Computed values

ZnBeSe2 in P-4m2; r2SCAN; density ρ 4.85 g/cm3; decomposition energy ΔE_d (compound minus competing phases) 26 meV/atom; cohesive energy 3.45 eV per atom
NiAuGe₂ in P3̄m1, trigonal, (202̄1) surface, non-spin-polarized; r2SCAN; γ_surf 1.0 J/m^2
Mg₄CdSe₅ in R3m, rhombohedral, (112̄0) surface; r2SCAN+rVV10; γ_surf 0.6 J/m^2
potassium metaarsenate in P1̄, triclinic; a fit to the RPA's screening (on r2SCAN's bands); inverse screening radius 1.32 Å⁻¹
Sc₃As₂ in Pnma, orthorhombic; r2SCAN; density ρ 4.60 g/cm3; decomposition energy ΔE_d (compound minus competing phases) 9 meV/atom; cohesive energy 4.87 eV per atom; D(E_F) 0.64 per eV per atom
Ca2Ga2SeS4 in P-3m1; HSE06; calculated smallest direct gap 1.09 eV
TmScIn in P6₃/mmc, hexagonal, (112̄0) surface; r2SCAN; γ_surf 1.1 J/m^2
Ag2CdSiSe4 in I-42m; r2SCANh (remark: without LO-TO splitting); highest optical phonon frequency at Γ 417 cm^-1